Calculated properties

Compound & Space group & Case & Theory & Remark & Substitution energy E_sub [eV] \\
\hline
chalcopyrite AgAlS₂ & - & ruthenium atom occupying a silver lattice site, site fraction 1/10 & r2SCAN+D3(BJ) & doubtful: it includes the strain energy of another functional's geometry & 2.1 \\
Al1 B2 & P6/mmm & gallium atom occupying a boron lattice site, site fraction 1/48 & PET-MAD-S 1.6 (machine-learned potential) & - & 3.6 \\
Ga1 Sc1 Ta1 & P4/nmm & silicon atom occupying a gallium lattice site, site fraction 1/8 & MS1 & doubtful: it includes the strain energy of another functional's geometry & -0.4 \\
Fe3Co3Ni & P1 & Cu substituting for Co (next to 4 Co, 6 Fe and 4 Ni), 1 in 12 & DFT (r2SCAN) & doubtful: it includes the strain energy of another functional's geometry & 0.5 \\
Al3 Sr2 Zn1 & Cm & barium atom occupying a strontium lattice site (site 2 of 2), site fraction 1/8 & hybrid DFT (HSE06) & - & 0.1 \\
Ba4 O10 Ti3 & Fmm2 & zirconium atom occupying a titanium lattice site (site 1 of 2), site fraction 1/6 & r2SCAN+D3(BJ)-ATM & - & -0.8 \\
N5 Nb1 Ta2 V2 & P3m1 & titanium atom occupying a vanadium lattice site (site 1 of 2), site fraction 1/8 & MACE-MPA-0 (machine-learned potential) & - & -1.4 \\
CdS & Pmmn & As substituting for S (site 1 of 2), 1 in 12 & hybrid DFT (HSE06) & doubtful: it includes the strain energy of another functional's geometry & 2.5 \\